BaCu₂P₄ (space group I4/mmm, No. 139) by DFT (PBEsol) -> DOS near EF (about ±0.2 eV) 0.339 states/eV per atom, Voigt–Reuss–Hill shear modulus 28.75 GPa, polycrystalline Young's modulus (Hill) 77.86 GPa, elastic stiffness coefficient c11 145.8 GPa, elastic stiffness coefficient c12 58.95 GPa, elastic stiffness coefficient c13 67.79 GPa
Sn₃Si₂ (space group Imm2, No. 44), uniaxial [010] strain of -1% by rMS-RPBEl -> DOS near EF (about ±0.2 eV) 0.037 states/eV per atom